First-principles data

Formula & Space group & Case & Method & Remark & Result \\
\hline
Ag$_3$Sc$_3$Mg$_2$ & P$\bar{1}$, no. 2 & Ag$_\text{Mg}^{0}$, relative to the pure elements, supercell of 32 atoms & WC & doubtful: it includes the strain energy of another functional's geometry & E$_{form}$ -0.24 eV \\
HfPtS3Se & Pm & sheet, 1 layer & DFT-LDA & doubtful & valence band maximum below the vacuum level 6.27 eV \\